DFT results

With r2SCAN, we obtain for tetragonal In$_{5}$LaSr$_{4}$ (P4/mmm) a lanthanum electric field gradient (V$_{zz}$) of 4.74 ×10²¹ V/m², an asymmetry parameter of the electric field gradient at La of 0.00, a size of the La NMR quadrupolar coupling C$_{Q}$ of 23.6 MHz and a highest-frequency La NQR line of 5.06 MHz.

With r2SCAN, we obtain for hexagonal Ga$_{6}$LaRh$_{4}$ (P$\bar{6}$m2) a lanthanum electric field gradient (V$_{zz}$) of -10.5 ×10²¹ V/m², an asymmetry parameter of the electric field gradient at La of 0.00, a size of the La NMR quadrupolar coupling C$_{Q}$ of 52.5 MHz and a highest-frequency La NQR line of 11.3 MHz.

Calculations on Sc4Ni2PtAu (R-3m) with r2SCAN yield a nickel electric field gradient (V$_{zz}$) of -0.17 ×10²¹ V/m², an asymmetry parameter of the electric field gradient at Ni of 0.00, a size of the Ni NMR quadrupolar coupling C$_{Q}$ of 0.669 MHz and a highest-frequency Ni NQR line of 0.335 MHz.

With r2SCAN, we obtain for orthorhombic Co$_{2}$Ga$_{2}$La (Fmmm) a lanthanum electric field gradient (V$_{zz}$) of 6.12 ×10²¹ V/m², an asymmetry parameter of the electric field gradient at La of 0.79, a size of the La NMR quadrupolar coupling C$_{Q}$ of 30.5 MHz, a highest-frequency La NQR line of 6.10 MHz, a cobalt electric field gradient (V$_{zz}$) of 3.45 ×10²¹ V/m² and an asymmetry parameter of the electric field gradient at Co of 0.50.